DFT results

CH3CHCH2/Mo(321) by rev-vdW-DF2 (remark: this method missed its lab check) => adsorption energy ΔE_ads (exothermic negative) -1.77 eV, formation energy with CH4(g) and H2(g) as reference states 1.06 eV
SiCl3I adsorbed on Si-terminated hexagonal MoSi2(10-11) by r²SCAN+rVV10//rev-vdW-DF2 (remark: the same calculation in rev-vdW-DF2 missed its lab check on binding energies) => harmonic ΔG_ads at 200 °C, 10 Pa 0.73 eV, harmonic ΔG_ads at 300 °C, 10 Pa 0.99 eV, harmonic ΔG_ads at 400 °C, 10 Pa 1.24 eV
Al(C2H5)3 adsorbed on Al-terminated RuAl(100) precovered with 2.5 acac per nm², 1.61 nm² cell, acac: acetylacetonate by RPBE//rev-vdW-DF2 (remark: the same calculation in rev-vdW-DF2 missed its lab check on clean surfaces) => adsorption energy ΔE_ads (exothermic negative) 1.49 eV
amorphous-phase Al2SiO5, reaction Si-O + HF → Si-F + H-O of one molecule with one Si-O bond, at one 1.63 Å bond picked as typical, with the attacked Si bonded to 4 O, and the leaving O to 2 Si at an angle of 170° to the bond by transition-state theory on r²SCAN+rVV10 (remark: not checked against measurements; a learned potential made the glass; other bonds change too; may be several orders of magnitude too high; the search is unsure in glasses with a metal; the highest of 2 saddles; rough, as the saddle's unstable mode wasn't resolved; no tunnelling or back reaction) => log10 of the reaction rate per bond in s⁻¹ at 25 °C, in equilibrium with the gas at 1 bar -10.6
Si(100)-(2×1), with one Cl on each dimer atom, etch step Cl2(g) → Cl (held as an anion, near the surface but with no covalent bond to it) + Cl (on a further Si and a further Si), with the surface's Si-Si parted (the first reaction of Cl2 near the Si-Si back bond of (*Si)SiCl3; once the site has reacted with 2 Cl2; Ge in place of one of the site's Si neighbours), 1.18 nm² cell by HSE06-D3(BJ)//r²SCAN+rVV10 (remark: not checked against measurements; includes the strain of a crowded layer) => adsorption energy before reaction (negative if bound) -0.22 eV, ΔE from the separated reactants to the product 0.74 eV
rutile-type TiO2–HfO2 superlattice with (101) interfaces, 2 and 1 cation planes in turn, stress-free, space group P21/c, the ideal rutile cell's axes, single domain at 0 K and fixed strain by DFT (LDA) (remark: the same calculation in r2SCAN+rVV10 missed its lab check; the rutile cell can't hold a distortion that may lower it; undoped rutile TiO2 comes out much too soft) => smallest eigenvalue of the static dielectric tensor 74.6, middle eigenvalue of ε_static 184, static relative permittivity ε_r (maximum principal value) 229
silicon nitride wet-etch step in which H2O cleaves the Si-N bond of the model cluster Si(OH)2F-NHSiH3 in aqueous solution, 3 further explicit waters, in pure water, associative path by LC-ωPBE-D3(BJ)/SMD//B3LYP-D4 (remark: this method missed its lab check) => G(TS4) − G(separated reactants) for Si-N cleavage at 25 °C 12.9 kJ mol⁻¹, G_rel of the product complex (25 °C, reference: infinitely separated reactants) -18.9 kJ mol⁻¹
reaction SO(g) + e⁻ → S⁺(g) + O⁻(g) + e⁻ by B2GP-PLYP-D3(BJ)//ωB97X-D3(BJ) (remark: not checked against measurements) => thermochemical onset at 0 K 14.17 eV
interstitial hydrogen in amorphous InGaZnO4 quenched at 270 K/ps, mean over O sites bonded to 1 In + 2 Ga + 1 Zn by DFT-r2SCAN (remark: a learned potential made the glass; not checked against measurements) => energy relative to the average O site, charge +1 0.32 eV
RuSi in Pm-3m, Ru on Si's site by DFT-r2SCAN => relaxation volume V_rel calculated with a supercell of 108 lattice sites 3.3 Å^3, Bader charge on the Ru antisite -0.06 e
β-Si3N4 in P63/m, Pd_Si defect, with the pure elements as reservoirs by DFT-HSE06 (remark: a hybrid suits this metal reservoir poorly; not checked against measurements) => charge-state -3 formation energy (E_F at the VB maximum) 17.29 eV, charge-state -4 formation energy (E_F at the VB maximum) 21.85 eV
Si2Cl6 adsorbate on the clean (110) surface of tantalum, coverage 0.81 per nm², intact by r²SCAN+rVV10 (remark: at best metastable, as a reacted form is lower in r2SCAN+rVV10) => net Bader charge of the adsorbate -0.21 e, work function change upon adsorption -0.82 eV